Q: What does HSE12s give for the (110) ordered HgSe$_{0.5}$Te$_{0.5}$ surface (Pmn2$_1$) (t$_{film}$ = 12.0 Å)?
A: The VBM depth below vacuum is 5.89 eV.